DFT results

Crystal  Symmetry  experiment  Method  Result
Cs3ZnH5  I4/mcm  -  r2SCAN  optical dielectric constant 3.09; vibrational part of the static dielectric constant 5.36; refractive index 1.76; birefringence Δn 0.026; normal-incidence reflectance below the band gap 0.075; clamped-ion polarisability 20.3 Å³ per formula unit
Ba2PrSbO6  R-3, #148  -  r2SCAN  optical dielectric constant 4.02; vibrational part of the static dielectric constant 18.2; refractive index 2.01; birefringence Δn 0.020; normal-incidence reflectance below the band gap 0.112; clamped-ion polarisability 19.2 Å³ per formula unit
As2Te3O11  P-1, #2  -  HSE06  optical dielectric constant 3.79; refractive index 1.95; birefringence Δn 0.327; normal-incidence reflectance below the band gap 0.103; clamped-ion polarisability 26.7 Å³ per formula unit
Fe2TiO5  C2/c, #15  Fe2TiO5 (pseudobrookite, Cmcm): refractive index 2.39 (at 589 nm)  HSE06  optical dielectric constant 5.81; refractive index 2.41; birefringence Δn 0.129; normal-incidence reflectance below the band gap 0.171; clamped-ion polarisability 12.3 Å³ per formula unit
Sc2TeS2  Immm, #71  -  r2SCAN and r2SCAN+rVV10  optical dielectric constant 8.85; vibrational part of the static dielectric constant 10.3; refractive index 2.97; birefringence Δn 0.484; normal-incidence reflectance below the band gap 0.247; clamped-ion polarisability 21.4 Å³ per formula unit
RbNdSe2  R-3m, #166  -  HSE06  optical dielectric constant 4.87; refractive index 2.21; birefringence Δn 0.266; normal-incidence reflectance below the band gap 0.142; clamped-ion polarisability 17.3 Å³ per formula unit
LaYV2O8  I-4m2, #119  -  HSE06  optical dielectric constant 3.75; refractive index 1.94; birefringence Δn 0.185; normal-incidence reflectance below the band gap 0.102; clamped-ion polarisability 19.5 Å³ per formula unit
CuV(PO4)2  P21/m  -  HSE06  optical dielectric constant 3.68; refractive index 1.92; birefringence Δn 0.145; normal-incidence reflectance below the band gap 0.099; clamped-ion polarisability 15.2 Å³ per formula unit
chalcopyrite CuInS2  I-42d, #122  electronic permittivity 6.3 (chalcopyrite, from refractive index squared), refractive index 2.6 (chalcopyrite), size of the birefringence 0.0082 (ne < no)  r2SCAN  optical dielectric constant 9.21; vibrational part of the static dielectric constant 2.93; refractive index 3.04; birefringence Δn 0.045; normal-incidence reflectance below the band gap 0.254; clamped-ion polarisability 14.8 Å³ per formula unit
CaP2N4  Cc, #9  -  r2SCAN  optical dielectric constant 4.17; vibrational part of the static dielectric constant 7.03; refractive index 2.04; birefringence Δn 0.035; normal-incidence reflectance below the band gap 0.117; clamped-ion polarisability 10.0 Å³ per formula unit
BaH2SiP4O14  P-1, #2  -  HSE06  optical dielectric constant 2.53; refractive index 1.59; birefringence Δn 0.046; normal-incidence reflectance below the band gap 0.052; clamped-ion polarisability 20.8 Å³ per formula unit
V3O5  P2/c  electronic permittivity 3.3 (semiconducting low-temperature phase, single crystal, 296 K, reflectance spectra)  r2SCAN+U and PBEsol+U  optical dielectric constant 10.3; vibrational part of the static dielectric constant 10.3; refractive index 3.21; birefringence Δn 0.419; normal-incidence reflectance below the band gap 0.275; clamped-ion polarisability 14.9 Å³ per formula unit
BaLa2WO7  P2_1/c, #14  -  r2SCAN  optical dielectric constant 4.57; vibrational part of the static dielectric constant 23.8; refractive index 2.14; birefringence Δn 0.041; normal-incidence reflectance below the band gap 0.132; clamped-ion polarisability 21.0 Å³ per formula unit
Ge2MoO6  C2/c, #15  -  r2SCAN+U and HSE06  optical dielectric constant 3.70; vibrational part of the static dielectric constant 7.06; refractive index 1.92; birefringence Δn 0.097; normal-incidence reflectance below the band gap 0.100; clamped-ion polarisability 13.5 Å³ per formula unit
CaCuGe2O6  C2/c, #15  -  r2SCAN and HSE06  optical dielectric constant 3.43; vibrational part of the static dielectric constant 6.73; refractive index 1.85; birefringence Δn 0.075; normal-incidence reflectance below the band gap 0.089; clamped-ion polarisability 12.8 Å³ per formula unit
MgAs2Se4  R-3m, #166  -  r2SCAN and r2SCAN+rVV10  optical dielectric constant 15.6; vibrational part of the static dielectric constant 105; refractive index 3.94; birefringence Δn 1.073; normal-incidence reflectance below the band gap 0.355; clamped-ion polarisability 31.2 Å³ per formula unit